formula & symmetry & theory & average DOS within approximately ±0.2 eV of the Fermi level [states/eV per atom] & average Fermi velocity [10⁵ m/s] & spin polarisation in the vicinity of the Fermi level [%] & largest atomic spin magnetic moment [μB] \\
\hline
CoAl & P$\bar{6}$m2 & DFT (PBE) & 0.599 & 4.585 & -29.53 & 0.822 \\